Computed values

4H-CSi, (P(C)–F(C)) defect complex, 4H polytype, charge +1, spin 1/2, on the quasi-cubic site of C and the quasi-cubic site of C, about C1 symmetry, nucleus: Si with 4 C at 1.87 to 1.90 Å, 2.98 Å from the atom with the most spin by DD-PBE0 on HSE06 geometries → net spin within the atom's Voronoi cell 0.017 electrons
ferroelectric orthorhombic HfO2, (Zr(Hf)–Ta(Hf)) defect complex, charge 0, spin 1/2, about C1 symmetry, nucleus: Hf with 7 O at 2.04 to 2.24 Å, 3.5 Å from the atom with the most spin by r²SCAN on HSE06 geometries (remark: the electron may be partly the host's own) → net spin within the atom's Voronoi cell 0.004 electrons